DFT results

At the PBEsol level, charge-compensated La/Ce co-doped polar orthorhombic HfO2 (Pca2_1) with La on 12.5% and Ce on 6.25% of cation sites and vacancies on 3.12% of O sites (0 GPa, one Hf26La4Ce2O62 quasirandom supercell, lowest of the unconstrained ferroelectric switching paths found, 32 formula units) (remark: not checked against measurements; the polar phase is strongly distorted) shows an activation barrier for ferroelectric switching of 17.6 meV per formula unit.
According to r2SCAN ΔSCF, a Zn atom (neighbours O at 2.01, 2.13, 2.15, 2.26 and 2.34 Å; H at 1.71 Å; nearest metal Zn at 2.82 Å; 1.71 Å from the defect) at interstitial H (charge -1; as H on metal; nearest metals Zn at 1.7 Å, Zn at 1.7 Å, In at 2.6 Å, Zn at 2.8 Å and Zn at 3.0 Å) in amorphous In-Zn-O with In:Zn = 1:3 (remark: not checked against measurements; a learned potential made the glass; usually not the lowest form at this charge; includes a lasting rearrangement of the glass; without the cell's charged background, about 0.2 eV higher per unit of positive charge) has a XPS chemical shift ΔE_b of the Zn 2p level relative to its mean in the defect-free film of -0.20 eV.
At the LDA level, layered hexagonal (held flat) AlN with Zr on 6.25% of the cation sites and compensating vacancies on 2.08% of the cation sites (stress-free, one quasi-random Al44Zr3N48 cell) (remark: not checked against measurements) shows an a of 3.311 Å and a c-axis lattice constant of 4.143 Å.
At the ωB97X-D3(BJ) level, gaseous TiCl3(NEt2) (name: trichloro(diethylamido)titanium) shows a zero-point energy correction of 3.935 eV.